DFT results

| Compound | Space group | System | Method | Result |
|---|---|---|---|---|
| Zn2ZrON2 | #160 | - | HSE06+D3 | net spin moment 0.00 μ_B/atom |
| HfGeN2 | #160 | - | HSE06 hybrid DFT | computed energy gap 1.56 eV |
| KLa2CuTe4 | #10 | - | r2SCAN meta-GGA | enthalpy of formation -1.45 eV per atom |
| La2Os2I | #187 | face: (0 0 1) | r2SCAN meta-GGA | A({0001})/A_total from the Wulff construction 43 % |
| tetragonal CsPb2Cl5 | - | Na replacing Pb | the study of a defect (r2SCAN+rVV10, against HSE06's band edges, with one trapped carrier's self-interaction removed) | defect formation energy at mid-gap under the most favorable growth conditions -0.15 eV |
| Hf3GeO8 | #121 | - | r2SCAN meta-GGA | V/N 10.8 Å^3/atom |
| PdPBr | Cmcm | - | HISS | computed E_g (HISS) 2.08 eV; offset of the lowest direct gap above the band gap calculated with HISS 0.03 eV |
| Al4GeAs2I2 | #20 | - | r2SCAN+rVV10 | net spin moment 0.00 μ_B/atom |
| NaLiMoO4 | #148 | - | r2SCAN meta-GGA | enthalpy of formation -2.25 eV per atom |
| MgSn(BO3)2 | R-3 | - | r2SCAN meta-GGA | enthalpy of formation -2.52 eV per atom |
| ZrCuSiAs | #129 | - | r2SCAN meta-GGA | net spin moment 0.00 μ_B/atom |
| AlSb grown at 700 °C with anion share 0.6, incorporating 33% GaSb and 10^19.9 zinc atoms per cm³ | - | - | HSE (33% exact exchange) with Kumagai-Oba correction | acceptor level above the valence band maximum 0.0261 eV |